With r2SCAN meta-GGA, we obtain for the (101) facet of tetragonal Ba5Ag [P4/mmm] (8.1-Å-thick slab) a work function of 2.34 eV.